First-principles data

Task: estimate the B3LYP-D4/C-PCM result for the aqueous reaction Si(NHSiH3)2(OH)-NHSiH3 + F⁻ + NH4⁺ (Si–N cleavage, silicon nitride cluster model) (3 extra explicit H2O, [preassociated etchant] = 1 M, associative mechanism) (remark: this method missed its lab check; a lower path may exist; ωB97M-V's Si-N barriers are far below those from measured etch rates).
Answer: rise in G at 25 °C evaluated between the same two points as the ωB97M-V barrier 91.3 kJ/mol

Task: estimate the r²SCAN ΔSCF on r²SCAN+rVV10 geometries result for an O atom (in C4H11O3Si; bonded to C and Si) of the adsorbed product of the step O-Si(OEt)3* + H2O → O-Si(OH)(OEt)2* + EtOH (earlier: Si(OEt)4 binds at O-H and loses OEt as EtOH) on amorphous SiO2 surface with OH at an areal density of 4.1 nm⁻² (areal coverage of 0.69 per square nanometer) (remark: not checked against measurements; one small patch, and a learned potential made the glass; the surface is metastable, as it has a lower form; the product may have lower forms).
Answer: O 1s core-level shift relative to O bonded to C and Si in gas-phase TEOS 0.24 eV, initial-state part of the O 1s shift (relative to O bonded to C and Si in gaseous Si(OEt)4) 0.65 eV and final-state (screening) part of the O 1s shift (relative to O bonded to C and Si in gaseous Si(OEt)4) -0.41 eV

Task: estimate the B2GP-PLYP-D3(BJ)//ωB97X-D3(BJ) result for the gas-phase dissociative ionization e⁻ + TiCl4(NMe3) → TiCl4 + NMe3⁺ + 2 e⁻ (remark: not checked against measurements).
Answer: reaction threshold energy from thermochemistry at 0 K 8.50 eV

Task: estimate the ωB97M-V//ωB97X-D3(BJ) result for the gas-phase dissociative ionization e⁻ + AlCl2(OPh) → AlCl2 + OPh⁺ + 2 e⁻ (remark: not checked against measurements).
Answer: reaction threshold energy from thermochemistry at 0 K 12.70 eV

Task: estimate the optB88-vdW//rev-vdW-DF2 result for SiN(CH3)2(ads) → N(CH3)2(ads) + Si(ads) on Si-terminated CoSi2(111) (remark: the same calculation in rev-vdW-DF2 missed its lab check; the saddle has no imaginary mode on a rigid slab).
Answer: transition-state energy relative to the adsorbed reactant 0.40 eV

Q: What does r²SCAN on HSE06 geometries give for the Fe(i)-Sn(Si) complex in silicon-I (charge +1, spin 3/2, about C2v symmetry, nucleus: Si with 4 Si at 2.34 to 2.41 Å and 1 Fe at 2.77 Å, 2.77 Å from the atom with the most spin, mean of 4 alike) (remark: the isotropic part lacks core polarization)?
A: The isotropic HFCC of ²⁹Si is -4.54 MHz and the axial component b of the ²⁹Si hyperfine tensor (A∥ = a + 2b) is -0.40 MHz.

Q: What does r²SCAN+rVV10 give for wurtzite-structure Al0.83Sc0.17N with 2.08% of its cation sites occupied by La (zero external stress, random alloy modelled by one Al39Sc8LaN48 SQS)?
A: The average AIM (Bader) charge of Al is 2.50 e, the average AIM (Bader) charge of La is 1.77 e, the average AIM (Bader) charge of Sc is 1.88 e and the average AIM (Bader) charge of N is -2.38 e.

Task: estimate the PBEsol result for LiTaO3 in R3c (LiNbO3-type structure, in shear on (0001) along [1-100], other stresses relaxed).
Answer: τ_true(γ = 1.4%) 1.27 GPa, τ_true(γ = 3.5%) 3.04 GPa, τ_true(γ = 7%) 5.59 GPa, τ_true(γ = 10.5%) 7.49 GPa, τ_true(γ = 12.2%) 8.00 GPa and τ_true(γ = 14%) 8.20 GPa